Q: What does r2SCAN give for Hf₃Te in Pm3̄n?
A: The lowest optical-branch frequency at the BZ center (negative for an imaginary mode) is 74.44 cm-1.

Q: What does rev-vdW-DF2 give for AuPS₂ in Pm?
A: The lowest optical-branch frequency at the BZ center (negative for an imaginary mode) is 89.57 cm-1.

Task: estimate the PET-OMat-S (machine-learned potential) result for BaSrCu₄ in P6/mmm.
Answer: lowest optical-branch frequency at the BZ center (negative for an imaginary mode) 71.65 cm-1

Q: What does HSE06 give for HfTi₂N₂ in Immm (P = 5 GPa)?
A: The lowest optical-branch frequency at the BZ center (negative for an imaginary mode) is 161.1 cm-1.